According to DFT (PBEsol), the band of the symmetric Si-C stretch of CH3 bonded to Si (mixed with the symmetric Si-O stretch of O bonded to two Si; one mode per cell) at the reacting site after the step O-H* + SiMe3(NMe2) → O-SiMe3* + HNMe2 on α-quartz SiO2(10-10) slab with vicinal silanols at 7.6 per nm² (simulation cell of 1.3 nm²) (remark: the product may have lower forms) has a mean length of the stretching bonds of 1.860 Å.